Simulation summary

HSE06 predicts that the CaAg2S2(11-20) surface [P-3m1] (t_film = 8.3 Å) has a CBM depth below vacuum of 3.27 eV.
PBEsol gives the Ba4N2HBr(11-20) surface [R-3m] (t_film = 6.0 Å) a CBM depth below vacuum of 1.67 eV.
LDA predicts that the MgZn2S2Te(100) surface [Imm2] (t_film = 10.0 Å) has a CBM depth below vacuum of 3.65 eV.
r2SCAN predicts that the (11-20) surface of HgZn2Te3 [P3m1] (8.8 Å film) has a CBM depth below vacuum of 3.76 eV.
r2SCAN gives a neutral selenium-on-platinum antisite (SePt) in a sheet of HfSnPtSe6 (36 atoms per supercell) a CBM depth below vacuum of 5.05 eV.
HSE12s gives the BeZn2Se2Te(11-20) surface [P3m1] (t_film = 6.0 Å) a CBM depth below vacuum of 3.55 eV.
r2SCAN gives the Ga2Si2O7(110) surface [C2/m] (t_film = 4.8 Å) a CBM depth below vacuum of 4.39 eV.
TASK gives a sheet of Mo4Te5Se2S (remark: doubtful) a CBM depth below vacuum of 3.48 eV.
N12-SX gives the NaBeP(100) surface [P4/nmm] (t_film = 5.6 Å) a CBM depth below vacuum of 2.60 eV.
HSE06 gives the InBiTe(010) surface [Pnma] (t_film = 8.9 Å) a CBM depth below vacuum of 4.21 eV.
HSE06+D3 gives a sheet of WMoSSe3 [P2/m] (2 layers) a CBM depth below vacuum of 3.93 eV.
optPBE-vdW gives the BaO6Br2(110) surface [C2/c] (t_film = 12.3 Å) a CBM depth below vacuum of 2.57 eV.
HSE06 predicts that the LiAuS2(010) surface [C2/m] (t_film = 12.4 Å) has a CBM depth below vacuum of 4.01 eV.
HLE16 gives the ordered Hg0.5Zn0.5Se(110) surface [I-42d] (t_film = 4.2 Å) a CBM depth below vacuum of 4.78 eV.
HSEsol predicts that the LiGaPb2O6(10-10) surface [P-31m] (t_film = 4.7 Å) has a CBM depth below vacuum of 5.63 eV.
HSE12 predicts that Bi substituting for Se (site 2 of 4) in a sheet of WMo2Se4Te2 (1 in 12) (remark: doubtful) has a CBM depth below vacuum of 4.93 eV.